{"formula": "SiGe (001) covered by SrVO3", "xc": "r2SCAN with HSE06 band edges", "remark": "this method failed its lab check", "Schottky barrier height for electrons [eV]": 0.69, "Schottky barrier height for holes [eV]": 0.34}
{"formula": "InAlAs2 (110) covered by rhodium", "xc": "r2SCAN with HSE06 band edges", "remark": "this method failed a lab check: a barrier's change between two contacts on one III–V crystal; this method failed a lab check: a barrier's change between two nitrides or other such compounds on Si or Ge", "Schottky barrier height for electrons [eV]": 0.65, "Schottky barrier height for holes [eV]": 0.71}
{"formula": "YRh2 (111)/magnesium silicide (111) contact", "xc": "r2SCAN+rVV10 with HSE06 band edges", "remark": "this method failed a lab check: a barrier's change between two metals on one substrate", "Schottky barrier height for electrons [eV]": 0.08, "Schottky barrier height for holes [eV]": 0.46}
{"formula": "monolayer GeSe on ZrC(100)", "xc": "r2SCAN+rVV10 with HSE06 band edges", "remark": "the sheet didn't stay whole; this method failed a lab check: a barrier's change between two contacts, against spectra", "Schottky barrier height for electrons [eV]": 1.086, "Schottky barrier height for holes [eV]": 0.785}
{"formula": "N-terminated diamond (001) covered by trinickel boride", "xc": "r2SCAN with HSE06 band edges", "remark": "this method failed its lab check", "Schottky barrier height for electrons [eV]": 2.47, "Schottky barrier height for holes [eV]": 2.82}
{"formula": "indium phosphide (110) covered by titanium silicon carbide", "xc": "r2SCAN with HSE06 band edges", "remark": "this method failed a lab check: a barrier's change between two contacts on one III–V crystal; this method failed a lab check: a barrier's change between two nitrides or other such compounds on Si or Ge", "Schottky barrier height for electrons [eV]": 0.08, "Schottky barrier height for holes [eV]": 1.26}
{"formula": "TaSi2 on Si(111), with segregated Ca", "xc": "r2SCAN with HSE06 band edges", "remark": "this method failed its lab check", "Schottky barrier height for electrons [eV]": 0.23, "Schottky barrier height for holes [eV]": 0.89}
{"formula": "SmRh (100)/Ba4Sb2O (001) contact", "xc": "r2SCAN+rVV10 with HSE06 band edges", "remark": "this method failed a lab check: a barrier's change between two metals on one substrate; 4f levels left out", "Schottky barrier height for electrons [eV]": 0.20, "Schottky barrier height for holes [eV]": 0.76}
{"formula": "bismuth iridate (110)/zinc telluride (110) contact", "xc": "r2SCAN+rVV10 with HSE06 band edges", "remark": "this method failed a lab check: a barrier's change between two metals on one substrate", "Schottky barrier height for electrons [eV]": 0.81, "Schottky barrier height for holes [eV]": 1.22}
{"formula": "silicon (110) covered by BeAu", "xc": "r2SCAN with HSE06 band edges", "remark": "this method failed its lab check", "Schottky barrier height for electrons [eV]": 0.76, "Schottky barrier height for holes [eV]": 0.36}
{"formula": "P63/mmc Hf2S(0001) on Pmn21 Cu2ZnSiS4(110)", "xc": "r2SCAN+rVV10 with HSE06 band edges", "remark": "this method failed a lab check: a barrier's change between two metals on one substrate", "Schottky barrier height for electrons [eV]": 1.71, "Schottky barrier height for holes [eV]": 0.99}
{"formula": "germanium (001) covered by indium triphosphide", "xc": "r2SCAN with HSE06 band edges", "remark": "this method failed its lab check", "Schottky barrier height for electrons [eV]": 0.40, "Schottky barrier height for holes [eV]": 0.25}
{"formula": "monolayer SnSe on Td-MoTe2", "xc": "r2SCAN+rVV10 with HSE06 band edges", "remark": "this method failed a lab check: a barrier's change between two contacts, against spectra", "Schottky barrier height for electrons [eV]": 1.361, "Schottky barrier height for holes [eV]": 0.184}
{"formula": "gold (111) coating on baddeleyite-type zirconia (111)", "xc": "r2SCAN+rVV10 with HSE06 band edges", "Schottky barrier height for electrons [eV]": 1.98, "measured": "Au on ZrO2: Schottky barrier for electrons = 3.5 eV (ALD film on (100) Si, internal photoemission)"}
{"formula": "InAlAs2 (110) covered by V3Rh", "xc": "r2SCAN with HSE06 band edges", "remark": "this method failed its lab check", "Schottky barrier height for electrons [eV]": 0.51, "Schottky barrier height for holes [eV]": 0.85}
{"formula": "P63/mmc Ti(0001) on R-3c IrF3(0001)", "xc": "r2SCAN+rVV10 with HSE06 band edges", "remark": "this method failed a lab check: a barrier's change between two metals on one substrate", "Schottky barrier height for electrons [eV]": 1.02, "Schottky barrier height for holes [eV]": 2.21}